According to DFT (r2SCAN), tetragonal YFe8Al4 [I4/mmm] has an Y-site Vzz of -1.66 ×10²¹ V/m², an EFG asymmetry parameter η at the Y site of 0.00, an Al-site Vzz of -1.46 ×10²¹ V/m², an EFG asymmetry parameter η at the Al site of 0.83, an absolute value of the nuclear quadrupole coupling constant of aluminum of 5.19 MHz and a position of the highest-frequency peak in the aluminum NQR spectrum of 1.41 MHz. At the DFT (r2SCAN) level, tetragonal Sr5Cu3 [I4/mcm] shows a real permittivity ε′ at 633 nm of -8.6 and an imaginary part of the dielectric constant at a wavelength of 633 nm of 8.3. According to DFT (r2SCAN), monoclinic AgVAsO6 [C2/c] has a mean-field transition temperature TMF of 165 K, a Curie–Weiss temperature of -190 K, an energy span of the magnon dispersion of 94 meV, a maximum magnon velocity of 78 km s⁻¹ and a minimum spin-wave velocity of 8.5 km s⁻¹. According to DFT (r2SCAN), orthorhombic InGaSn [Fmmm] has a volume-specific absorption cross-section σ_abs/V of a small sphere in H₂O (400–700 nm) of 3.7 μm²/μm³ and a volume-specific absorption cross-section σ_abs/V of a small sphere in H₂O (700–1350 nm) of 1.1 μm²/μm³. According to DFT (r2SCAN), orthorhombic SrAgIn2 [Cmcm] has a density of states at the Fermi energy of 0.32 per eV per atom. According to DFT (r2SCAN), tetragonal Sc2CoCu2 [I4/mmm] has a net spin moment of 0.06 μ_B/atom. At the DFT (r2SCAN) level, tetragonal Y2Pd4P3 [I-4m2] shows a worst-axis resistivity scaling figure of merit ρ0 × λ of 266 ×10⁻¹⁶ Ω m². According to DFT (r2SCAN), cubic CuCo5Se8 [F-43m] has a cell volume per atom of 17.7 Å³/atom. According to r2SCAN+rVV10, monoclinic Sr3Y4S8 [C2/m] has a density of states at the Fermi energy of 0.24 per eV per atom. According to DFT (r2SCAN), cubic La4RhZn [F-43m] has a Zn 3d orbital occupancy per atom of 10 and an EF-referenced center of mass of the occupied Zn 3d partial DOS of -6.90 eV. According to DFT (r2SCAN), LaTa2Fe3 [P4/mmm] has a shortest Ta–Fe bond length of 2.57 Å and a shortest La–La bond length of 3.13 Å. At the r2SCAN+U level, triclinic CuFe2Ti3(PO4)6 [P1] shows a formation energy of -2.52 eV atom⁻¹. At the DFT (r2SCAN) level, tetragonal PdCuAgAu [P4mm] shows an interband ε2 at 3 eV of 8.4 and an interband ε2 at 5 eV of 4.6. At the hybrid DFT (HSE06) level, monoclinic BaPtAs2 [P2/m] shows a computed band-gap energy (incl. SOC) of 0.00 eV. According to DFT (r2SCAN), tetragonal SrCa2Ag3 [P4/mmm] has an elastic constant C11 of 54.4 GPa, an elastic constant C12 of 27.3 GPa, an elastic constant C13 of 27.6 GPa, an elastic constant C33 of 58.5 GPa, an elastic constant C44 of 17.3 GPa and an elastic constant C66 of 16.7 GPa. At the r2SCAN+rVV10 level, tetragonal AgAuGa2Se4 [I-4] shows an in-plane electron effective mass m*ab of 0.069 m_0 and an electron effective mass along c of 0.046 m_0.